r²SCAN predicts that YMn3Ni2 (Cmmm) has an average Bader charge of Y of 1.68 e, an average Bader charge of Mn of 0.05 e and an average Bader charge of Ni of -0.91 e.